Calculated properties

[r2SCANh] NiTeO4 (space group P-1), neutral Te-on-Ni antisite, 36-atom cell (remark: doubtful: the moment doesn't fit the electron count, so bands are partly filled on this k-mesh): calculated largest Eg near the Fermi energy = 1.013 eV, calculated E_gap (HOMO-LUMO) = 0.000 eV, total magnetization of the cell = 2.25 μ_B, max. atomic spin moment ms = 1.707 μ_B